Calculated properties

PBEsol predicts that TiMoC2 (I41/amd) has a bulk modulus B0 of 321 GPa.
r2SCAN predicts that antiperovskite Mn3HgN (Pm-3m) has a largest atom-resolved magnetic moment of 3.42 Bohr magnetons, a saturation magnetisation μ_0M_s of 0.61 T, a magnitude of the spin polarization at the Fermi level of 32 % and an energy gain of the FM state over the most stable alternative spin configuration of -28.6 meV per magnetic atom.
HSE06, of the electrons alone, at long wavelengths predicts that Ag7NbS6 (Pc) has an optical birefringence of 0.036 and an index of refraction of 2.537.
r2SCAN predicts that GaS2 (R3m) has a plasma frequency along the a axis of 3.17 eV, a plasma frequency along the b axis of 3.17 eV and a c-axis plasma frequency of 0.20 eV.
HSE06 predicts that CsTlCu2O2 (Imm2) (temperature: 300) has a largest principal value of the lattice thermal conductivity tensor at 300 K (HSE06, phonon BTE) of 0.54 W/mK, an average lattice thermal conductivity without isotope scattering at 300 K from the Boltzmann transport equation using HSE06 of 0.49 W/mK, a 4ph share of the total scattering rate of heat-carrying phonons at 300 K (HSE06 phonon BTE) of 26.4 %, a mean free path above which phonons carry half of the heat at 300 K (Boltzmann transport, HSE06) of 5.1 nm, a κph(300 K) along a from HSE06 Boltzmann transport calculations of 0.51 W/mK and a phononic thermal conductivity κph parallel to the crystallographic b axis at 300 K from the BTE at the HSE06 level of 0.54 W/mK.
r²SCAN+U gives Sr2W2O7 (C2/c) a modulus of rigidity of 84 GPa and a Young's modulus of 213 GPa.
HSE06 predicts that TlCuCd2Sb2Se2S4 (I-42m) has a calculated bandgap of 2.02 eV.
Boltzmann transport at a constant relaxation time (r²SCAN's bands fitted to HSE06's, with spin-orbit coupling) predicts that KCuCl4 (I4/mcm) (temperature: 300, bands: hse06, doping: 19) has a CRTA Seebeck coefficient α at 300 K for 10¹⁹ cm⁻³ electron doping of -429 uV/K, a conductivity mass of electrons (n = 10¹⁹ cm⁻³, T = 300 K) of 1.49 m₀, a complexity factor at 300 K under 10¹⁹ cm⁻³ electron doping of 2.6, a maximum n-type power factor at 300 K (τ = 10 fs) of 12.2 μW/(cm K²), a doping-optimised n-type power factor along the most favourable axis at 300 K for a 10 fs scattering time of 21.3 μW/(cm K²) and a ratio of the maximum n-type power factor along the best axis to the worst-axis power factor at the same carrier concentration and 300 K of 2.8.
r2SCAN gives Cu2GaAlSe4 (Pc) a cell volume per atom of 21.7 A^3/atom.
HSE06 predicts that CsZnBi (P63/mmc) has a calculated bandgap of 0.00 eV.
HSE06 gives SiB2S3 (Im-3) a calculated bandgap of 0.46 eV.
r²SCAN+U predicts that spinel Ni2GeO4 has a bulk modulus B0 of 208 GPa. Experimentally, it has a bulk modulus of 203 GPa.
r²SCAN+U predicts that CuCdO2 (P4/mmm) has a calculated min. direct gap of 1.40 eV and a calculated band gap with SOC of 0.88 eV.
HSE06+D3 predicts that BiSbS3 (Pnma) has a calculated bandgap of 1.61 eV.
r2SCAN gives K3Cu2MgF9 (P4/nbm) a mass per unit volume of 3.74 g/cm^3, a decomposition energy ΔEd (compound minus competing phases) of 5 meV/atom and an E_coh per atom of 4.11 eV/atom.
anisotropic Eliashberg theory in r²SCAN gives YB (R-3m) a superconducting transition temperature from anisotropic Eliashberg theory in r2SCAN, including any correction for spin-orbit coupling of 6.0 K.